Computed values

## amorphous InGaZnO_x (In/Ga/Zn molar ratio 5/1/6), O atom (neighbours Zn at 1.83 Å (which has 3 O), Zn at 1.89 Å (4 O), Zn at 2.00 Å (4 O); 2.74 Å from the defect) at an O vacancy (charge +1; the missing O was bonded to 2 In and 2 Zn; nearest metals Zn at 2.1 Å, In at 2.1 Å, Zn at 2.2 Å, In at 2.3 Å and Ga at 3.7 Å)
LAK on r²SCAN geometries results
remark: not checked against measurements; a learned potential made the glass; the structure isn't a minimum in HSE06; it may ionize in a larger cell; this form is never the stable one in HSE06
A_iso(¹⁷O): -52.0 MHz
smallest-magnitude ¹⁷O A-tensor principal component: -45.3 MHz
¹⁷O hyperfine principal value (intermediate in magnitude): -45.5 MHz
¹⁷O HFC tensor principal value of greatest magnitude: -65.0 MHz

## amorphous InGaZnO_x (In/Ga/Zn molar ratio 3/1/1), In atom (bonded to 6 O; 2.91 Å from the defect) (the lower in shift of 2 such) at interstitial H (charge +1; as a hydroxyl; nearest metals Ga at 2.4 Å, In at 2.6 Å, Ga at 2.6 Å, In at 2.9 Å and In at 2.9 Å)
r2SCAN results
remark: not checked against measurements; a learned potential made the glass; without the cell's charged background, about 0.2 eV higher per unit of positive charge; with the core hole its sign may differ
initial-state ΔBE(In 1s) vs. the In mean in the defect-free film: -0.05 eV
defect-induced initial-state shift in the In 1s binding energy of the same atom: 0.16 eV

## bare NiSi(010), in the setting Pnma, whose b is the shortest axis, Ta atom (in F4Ta; bonded to 4 F, and to Si of the surface) of reacted TaF5 (split into F4Ta (on Si) and F (on Si)), coverage 0.89 per nm²
r²SCAN on r²SCAN+rVV10 geometries results
remark: the thin slab distorts; the surface is metastable, as it has a lower form; other products may be lower
Ta Bader charge (ground state): 2.30 e
Q_Bader of Ta (final state, incl. core-hole charge): 1.80 e
ΔN_Bader of the adsorbate (core-hole state minus ground state, overestimates charge transfer): 1.33

## an N dangling bond (backed by three Ga) with added F near the interface of Si3N4 on the polar faces of GaN, 1.0 Å into the GaN from interface 2, the N face, (000-1), of GaN against Si3N4
TASK results
remark: one site in one model; a lower structure may be missing; the passivant doesn't stay bonded at the defect; the defect moves or rebonds away from this site; a nearby site is lower; a lower state of another sort isn't counted; its depth differs with its charge; the same calculation in HSE06 missed its lab check
0/-1 CTL relative to the GaN VBM: 0.43 eV